Simulation summary

| Compound | Space group | Case | Theory | Remark | Result |
|---|---|---|---|---|---|
| Mo interstitial in hydrogenated amorphous silicon carbonitride (a-SiCN:H, 21 at.% H) | - | charge state +2, averaged over the lowest-energy site in each cell | r2SCAN | the glass is a bond-switching model; the guest binds to a flaw of the glass in some cells | Mo Bader charge 1.29 e; N↑ − N↓ 1 μ_B |
| extra Mo atom in low-density amorphous SiO2 | - | charge state 0, averaged over cells | r2SCAN | the glass is a bond-switching model | Bader charge on the molybdenum (Mo) atom at the migration transition state 0.55 e; M_tot at the migration TS 4 μ_B; dNN(Mo) at the migration transition state 2.05 Å; host strain energy at the saddle point of the hop 1.60 eV |
| OsAl | #221 | Mo diffusing by the vacancy mechanism, from substitutional Mo on the Os sublattice plus an Os vacancy, the most stable pair having Mo on an Al site | r2SCAN | - | Bader atomic charge of molybdenum in the transition-state configuration -0.10 e; transition-state molybdenum magnetic moment 0 μ_B; transition-state relaxation volume 5.7 Å3; minimum Mo-Os distance at the transition state 2.56 Å; minimum Mo-Al distance at the transition state 2.57 Å |